DFT results

| Compound | Space group | Functional | Magnetic moment [μ_B/atom] |
|---|---|---|---|
| CsRbNpBr6 | P-31c | r2SCAN+rVV10 | 0.3 |
| Cs3KRu2O8 | P-3m1 | r2SCAN | 0.0 |
| La6AuN | R-3 | r2SCAN | 0.2 |
| K2Ca2NpO6 | C2/m | r2SCAN | 0.1 |
| LiTaMo2O6 | R3 | r2SCAN+U | 0.0 |
| WNi4Pt3 | C2/m | r2SCAN | 0.0 |
| Sr2ScWO6 | P21/c | r2SCAN+U | 0.0 |
| Ti2CrNiIr2Ga2 | P-4m2 | r2SCAN | 0.1 |
| double perovskite Sr2YReO6 | - | r2SCAN | 0.0 |
| Ta3WSeS7 | R3m | r2SCAN+rVV10 | 0.2 |
| NaAuNpTe3 | Cmcm | r2SCAN+rVV10 | 0.0 |
| MgTi2MnIr2Ga2 | P-4m2 | r2SCAN | 0.0 |
| Sc2MnNi3 | P63/mmc | r2SCAN | 0.6 |
| FeGa2Se3S | P1 | r2SCAN | 0.0 |
| Rb2VCl4F | P4/mmm | r2SCAN+U+rVV10 | 0.0 |
| TiFeCuSn | F-43m | r2SCAN | 0.0 |